Calculated properties

Task: estimate the r2SCAN, against HSE06's band edges result for the Ge_{As} defect in wurtzite AlAs (P63mc).
Answer: Ge acceptor level above the valence band maximum 0.26 eV and ionisation energy of the defect's deepest level with respect to the closer band edge 0.26 eV